{"formula": "gaseous ZrF3", "case": "name: zirconium trifluoride", "xc": "ωB97M-V//ωB97X-D3(BJ)", "ΔE for cation relaxation from the neutral equilibrium structure [eV]": -0.30, "ΔE_relax (anion, neutral geometry → anion geometry) [eV]": -0.04}
{"formula": "amorphous Ga-Zn oxide (Ga:Zn = 1:2)", "case": "O atom (bonded to 1 Ga and 3 Zn at 1.89 to 2.06 Å), defect-free, quenched sample 1", "xc": "r2SCAN with semicore states", "remark": "such values missed their lab check; a learned potential made the glass", "¹⁷O quadrupole coupling C_Q (eQV_zz/h) [MHz]": -2.44}
{"formula": "gaseous IrClBr", "case": "name: bromochloroiridium", "xc": "binary-encounter-Bethe (BEB) theory on Hartree-Fock orbitals with an ωB97M-V threshold", "remark": "not checked against measurements; Hartree-Fock's electronic state may differ from DFT's", "total ionisation cross section σ_ion for 70 eV electrons [Å²]": 11.5, "total ionisation cross section σ_ion for 100 eV electrons [Å²]": 11.1, "total ionisation cross section σ_ion for 200 eV electrons [Å²]": 8.75, "total ionisation cross section σ_ion for 500 eV electrons [Å²]": 5.11, "total ionisation cross section σ_ion for 1000 eV electrons [Å²]": 3.10}
{"formula": "otherwise clean pseudomorphic Si₀.₅Ge₀.₅(001)-2×1 on Si (−2.0% in-plane strain)", "case": "reaction SiH2Cl* → SiHCl* + H* (decomposition of an adsorbed fragment; the group's H moves to a surface Si atom that is two bonds from its site, and its Si atom bonds to a surface Ge atom that is two bonds from its site) at the two atoms of one dimer (Si-SiH2Cl and Si-Cl), in-plane supercell area 2.36 nm²", "xc": "r2SCAN+rVV10", "remark": "this method missed its lab check on barriers; a state with two lone dangling bonds may have a lower, spin-polarized form; one random arrangement of the alloy; the saddle may be that of another motion", "activation energy barrier (E_a) [eV]": 0.75, "barrier for the reverse reaction [eV]": 1.14}
{"formula": "a-InGaZnO₄ at a low density of 5.53 g/cm³", "case": "O atom (bonded to 1 In, 1 Ga and 1 Zn at 1.83 to 2.10 Å), quenched sample no. 6, free of defects", "xc": "r2SCAN with semicore states", "remark": "such values missed their lab check; a learned potential made the glass", "¹⁷O quadrupole coupling C_Q (eQV_zz/h) [MHz]": 5.13}
{"formula": "monoclinic P21/c HfO₂ doped with 75% Zr on the cation sites", "case": "unstressed, disorder represented by a single Zr₂₄Hf₈O₆₄ quasirandom cell", "xc": "r2SCAN+rVV10", "remark": "not checked against measurements", "energy referenced to the polar Pca21 structure [meV per formula unit]": -36.4}
{"formula": "the reactant complex of the gas-phase ligand exchange InF3 + SiH2Cl2 → InClF2 + SiH2ClF", "case": "singlet", "xc": "ωB97X-D3(BJ)", "r(Si–F) for the bond made in the reaction [Å]": 2.42, "Mayer bond order of the new Si–F bond made by the reaction": 0.17}
{"formula": "hydroxylated (0001) surface of wurtzite ZnO with 5.6 bridging OH groups per nm²", "case": "band of the O-H stretch of OH bonded to three Zn (6 modes per cell), 1.1 nm² per periodic cell", "xc": "r2SCAN+rVV10", "remark": "such values missed their lab check in r2SCAN+rVV10; the slab has an unscreened polarization field", "intensity-weighted band centre (harmonic) [1/cm]": 3799, "anharmonic wavenumber ν̃_anh (Morse approximation) [1/cm]": 3608, "ν̃_harm with H replaced by ²H [1/cm]": 2766}